DFT results

## Sn7Au2Ni4 in C2/m, (001) face, 8.2 Å slab
vdW-DF2 results
E_vac − E_F: 4.55 eV

## chalcopyrite CuBSe2 in I-42d, Al_{Cu}, 1 of 10 replaced
r2SCAN+D3(BJ) results
net μ_spin per cell: 1.926 Bohr magnetons
maximum local spin moment: 0.302 Bohr magnetons

## Pt3TaMg2 in P4/mmm
MACE-MPA-0 (machine-learned potential) results
remark: without LO-TO splitting
maximum zone-center phonon frequency (no LO-TO splitting): 278 cm⁻¹

## CsKSiH6 in F-43m, neutral Cs vacancy, 72-atom cell
r2SCAN+D3(BJ)-ATM results
remark: doubtful
net μ_spin per cell: 0.250 Bohr magnetons
maximum local spin moment: 0.008 Bohr magnetons

## NiGeO3 in R-3, (11-20) face, 9.9 Å slab
HSE06 hybrid DFT results
maximum local spin moment: 1.754 Bohr magnetons

## ordered Sb2S1.5Se0.5Te in Cm, Bi_{Sb} (next to 6 Te), 1 of 12 replaced
r2SCAN+D3(BJ) results
substitution energy E_sub: -0.27 eV

## β-AlNi, Cd_{Ni}, 1 of 16 replaced
r2SCAN meta-GGA results
lattice parameter a: 2.892 Å
average nearest-neighbor distance at the 8-coordinate dopant site: 2.633 Å
volume change per atom: 3.056 %

## Al8Rh3Ni in Pm-3m
HSE06 hybrid DFT results
remark: doubtful: it includes the strain energy of another functional's geometry
energy relative to the composition-weighted average of RhAl2 and NiAl2 in their Fm-3m forms: 3.681 meV per atom

## Heusler MnCo2Si in Fm-3m, Cd substituting for Mn, 25% Cd
r2SCAN meta-GGA results
average DOS within approximately ±0.4 eV of the Fermi level: 0.465 states/eV per atom
spin polarisation in the vicinity of the Fermi level: 27.38 %
net μ_spin per cell: 15.11 Bohr magnetons
maximum local spin moment: 3.050 Bohr magnetons

## CoCr3 in Cmcm, (001) face, 8.0 Å slab
optB88-vdW results
remark: doubtful: it includes the strain energy of another functional's geometry
γ_surf: 3.11 J m⁻²

## Ti3VO8 in P2/m, N substituting for O (site 4 of 4), 1 in 32
HSE06 hybrid DFT results
calculated maximum gap around the Fermi energy: 2.642 eV
calculated HOMO-LUMO energy gap ΔE_HL: 2.642 eV
net μ_spin per cell: 3 Bohr magnetons
maximum local spin moment: 0.858 Bohr magnetons

## InAuNi2 in I-4m2, (100) face, 5.7 Å slab
r2SCAN meta-GGA results
remark: doubtful
average DOS within approximately ±0.2 eV of the Fermi level: 0.980 states/eV per atom

## Fe3Ge2 in R-3m
DFT (PBEsol) results
elastic tensor component C13: 81.82 GPa
elastic tensor component C33: 264.2 GPa
elastic tensor component C44: 68.79 GPa
maximum local spin moment: 1.704 Bohr magnetons
Poisson's ratio from the Hill-averaged bulk and shear moduli: 0.288
speed of sound (longitudinal, polycrystalline): 5.907 km s⁻¹

## ordered CrFe2Al0.25Ga0.75 in P-43m
MACE-MPA-0 (machine-learned potential) results
formation energy from the elements: 0.00 eV atom⁻¹

## W4Nb in I4/m
r2SCAN meta-GGA results
atomic volume: 16.3 Å3/atom

## ordered ZnS0.375Te0.625 in Pm, neutral v_{Zn} (site 1 of 8), supercell size: 32 atoms, reference: pure elements
r2SCAN meta-GGA results
E_f: 2.54 eV